Computed values

At the PBE0-1/3 level, ZrS2Br2 (C2/m, No. 12) (+2% biaxial strain in the (001) plane) shows a calculated smallest direct gap of 3.707 eV. At the PBE0-1/3 level, Y2ScInN4 (Pmm2) (-1.2% uniaxial strain along [001]) shows a calculated smallest direct gap of 3.204 eV. According to DFT-HSE06, MgZnS2 (P-4m2, No. 115) has a calculated smallest direct gap of 3.713 eV. At the GLLB-SC level, Sc2SbAsO6 (R3m) shows a calculated smallest direct gap of 6.494 eV.